Calculated properties

Calculations on an adlayer of atomic Ni on Ni/Si-terminated NiSi(010) (axes b < a < c) (in-plane cell area 1.16 nm²) with rev-vdW-DF2 (remark: the surface itself rearranges; may be far too high, as forms that rebuild the surface were set aside) yield a work function (17.3 per nm²) of 4.95 eV and a mean Bader charge per adsorbate (17.3 per nm²) of -0.19 e. Calculations on a free-standing wire, 0.58 nm across and running along [10-10], of tantalum disilicide (TaSi2) (space group P6222) (15 atoms/cell, cell formula Ta5Si10) with PBEsol on rescaled r2SCAN geometries (remark: this method missed its lab check on elements' work functions; partly reconstructed from the ideal cut) yield a work function of 4.36 eV. Calculations on the clean Ir(100) surface after uptake of 10.2 O atoms/nm² (surface area of 1.18 nm² per cell) with rev-vdW-DF2//r2SCAN+rVV10 (remark: a rebuilt layer, which a real surface needn't reach; r2SCAN+rVV10 missed its lab check on level shifts) yield a work function of 6.57 eV and a change in work function from the unmodified surface of 0.77 eV. With rev-vdW-DF2, we obtain for CN-covered Rh(100) (in-plane cell area 1.16 nm²) a work function (13.8 per nm²) of 9.00 eV and a mean Bader charge per adsorbate (13.8 per nm²) of -0.33 e. Calculations on I/ZrN(100) with 1.2 I atoms nm⁻² adsorbed on the originally clean surface (surface area of 0.84 nm² per cell) with rev-vdW-DF2//r2SCAN+rVV10 yield a work function of 4.10 eV and a change in work function from the unmodified surface of 1.38 eV. With RPBE//r2SCAN+rVV10, we obtain for the clean Ru(10-10) surface after uptake of 2.2 Br atoms/nm² (surface area of 0.92 nm² per cell) (remark: its electronic state is in doubt; r2SCAN+rVV10 missed its lab check on level shifts; r2SCAN+rVV10's magnetism here may be an artefact) a work function of 4.79 eV and a change in work function from the unmodified surface of 0.23 eV. With r2SCAN+rVV10, we obtain for the clean Al(100) surface after uptake of 9.4 S atoms/nm² (surface area of 1.27 nm² per cell) (remark: a rebuilt layer, which a real surface needn't reach; this method missed its lab check on level shifts) a work function of 4.78 eV and a change in work function from the unmodified surface of 0.36 eV. Calculations on an isolated 1.1 nm thick (100) slab of tantalum nitride (TaN) (space group Fm-3m) (number of atomic layers N = 5) with RPBE on rescaled r2SCAN geometries (remark: this method missed its lab check on elements' work functions) yield a work function of 2.80 eV. With r2SCAN, we obtain for a free-standing wire, 0.75 nm across and running along [001], of titanium trialuminide (Al3Ti) (space group I4/mmm) (Al3Ti-type (D022), 24 atoms per axial period, composition Al18Ti6) (remark: this method missed its lab check on elements' work functions; partly reconstructed from the ideal cut; magnetic here, unlike the bulk, perhaps spuriously; counted from a Fermi level inside its gap) a work function of 3.85 eV. Calculations on a free-standing 1.91 nm diameter [2-1-10] nanowire of MoP (space group P-6m2) (64 atoms per repeat, as Mo32P32) with PBEsol on rescaled r2SCAN geometries (remark: this method missed its lab check on elements' work functions) yield a work function of 4.55 eV. With r2SCAN, we obtain for a free-standing 1.84 nm thick (001) film of PdSi (space group Pnma) (24 atomic layers, both faces Si-terminated and cut 0.73 Å above the next Pd layer) (remark: this method missed its lab check on elements' work functions) a work function of 4.69 eV. With PBEsol on rescaled r2SCAN geometries, we obtain for an isolated 1.86 nm thick (110) slab of cobalt monosilicide (CoSi) (space group P213) (36 atomic layers thick, Si termination on both surfaces, each cut 0.58 Å above the underlying Co/Si plane) (remark: this method missed its lab check on elements' work functions) a work function of 5.03 eV.